Simulation summary

## MoP (P-6m2), In on Mo's site
r2SCAN results
remark: not checked against measurements
solution energy (against bulk In and bulk Mo): 4.11 eV

## zinc-blende SiC (3C, F-43m) containing 7.6×10²⁰ Ti atoms/cm³ in place of 1.56% of the Si atoms, periodic array of neutral dopants, at the undoped r2SCAN lattice
r2SCAN results
remark: not checked against measurements
mean linear lattice strain if the cell were freed: 0.137 %
linear lattice strain per dopant density: 1.82 Å³
calculated change in the band gap from the dopants' lattice strain alone: 0.003 eV